DFT results

When Na3Sn4S8 (space group C2/m) is calculated with r2SCAN+rVV10, the volume is 22.8 Å³/atom.

We ran r²SCAN on a Tb$_6$RhCd$_5$(123) slab (space group No. 71) and found that its work function is 3.59 eV.

We ran r²SCAN on Sc$_2$SeS$_2$ (space group No. 71) and found that its lattice thermal conductivity in its best direction at 300 K by the Boltzmann equation in r2SCAN is 12.58 W/(m K) and its rise in the lattice thermal conductivity in r2SCAN at 300 K with one isotope of each element is 1.55 %.

When Ho4MgS7 (space group C2/m) is calculated with r2SCAN+rVV10, the bulk modulus is 79 GPa.

When Ni$_2$FeSbO$_6$ (space group No. 146) is calculated with r2SCAN+U, with HSE06's ε∞, the static dielectric constant is 12.6.

When Ti$_4$WN$_4$ (space group No. 87) is calculated with r²SCAN, the density is 7.68 g/cm³, the energy above competing phases is 142 meV/atom, the cohesive energy is 6.68 eV/atom and the states at Fermi level is 0.25 per eV per atom.

We ran GGA-PBEsol on Sc$_5$Ga$_2$Bi$_2$ (space group No. 64) and found that its computed band gap is 0.00 eV.

When the (001) surface of C54 TiSi2 (space group Fddd) is calculated with r²SCAN, the surface energy is 2.00 J/m2.

We ran PBEsol, with HSE06's band energies on AgAl$_3$As$_2$Te$_2$ (space group No. 115) and found that its weighted electron mobility is 140 cm²/(V s) and its electron mobility along c, where the crystal is tetragonal, trigonal or hexagonal is 20 cm²/(V s).

When cinnabar-type mercuric selenide (temperature: 600, carriers: electrons, doping: 19) is calculated with phonons at Γ and the response to a field (r2SCAN+rVV10), the static permittivity, as AMSET was given it is 23.1 and the polar phonon's effective energy is 12 meV.

We ran HSE on Cu$_2$ZnGeSe$_2$S$_2$ (space group No. 5) and found that its magnetic moment is 0.00 μB/atom.

When La$_2$N$_2$S (space group No. 12) (temperature: 300) is calculated with r²SCAN, the lattice thermal conductivity along c at 300 K by the Boltzmann equation in r2SCAN is 5.72 W/(m K).

We ran HSE on Sc$_3$AlO$_6$ (space group No. 36) and found that its computed band gap is 6.03 eV.

We ran r2SCAN+rVV10 on Cd$_2$SiS$_4$ (space group No. 82) and found that its computed least direct gap is 2.78 eV.

When a BaCa$_2$Y$_6$O$_{12}$(11-21) slab (space group No. 174) is calculated with r²SCAN, the surface energy is 1.29 J/m2.

We ran r²SCAN on Ba$_4$Au$_3$Ga (space group No. 25) and found that its bulk modulus is 30 GPa.